Compound; Case; Functional; Remark; Shortest O-W bond length between adsorbate and surface [angstrom]
OH(ads) on the clean (001) surface of tetragonal W2N isotypic with β-Mo2N; coverage 0.68 per nm², intact; rev-vdW-DF2; "the clean slab may have lower forms; the surface is metastable, as it has a lower form; a bond of the surface opens"; 2.16